DFT results

crystal  symmetry  case  theory  remark  result
MoSSe  Cm  biaxially strained by +2.25% in the (100) plane  CHGNet 0.3.0+D3(BJ) (machine-learned potential)  -  ΔE vs. the undeformed cell 13.17 meV per atom; direction-averaged in-plane stress σip (positive for tension) 4.662 GPa
ordered Mg0.5Zn0.5O  R-3m  +3.6% shear deformation between [0001] and [11-20]  PET-MAD-S 1.6 (machine-learned potential)  -  ΔE vs. the undeformed cell 2.923 meV per atom; τ 2.713 GPa
ZnInAsSe  R3m  biaxially strained by +0.5% in the (0001) plane  TM  doubtful: the cell isn't fully relaxed  ΔE vs. the undeformed cell 0.320 meV per atom; direction-averaged in-plane stress σip (positive for tension) 0.495 GPa
Zr3N4  R-3m  biaxially strained by -0.8% in the (0001) plane  r2SCAN  -  ΔE vs. the undeformed cell 2.496 meV per atom; direction-averaged in-plane stress σip (positive for tension) -3.881 GPa